DFT results

Crystal & Symmetry & System & Theory & Remark & Electron effective mass m* [m₀] \\
\hline
ZnMg$_{2}$O$_{3}$ & P-6m2 & +1% biaxial strain in the (0001) plane & DFT (PBE) & - & 0.29 \\
AlGaN$_{2}$ & C2 & - & RPBE & - & 0.25 \\
In$_{2}$CdSe$_{2}$Te$_{2}$ & C2 & - & DFT-LDA & - & 0.08 \\
TiHfO$_{4}$ & Pmmm & -1.5% uniaxial strain along [010] & rSCAN & doubtful & 0.94 \\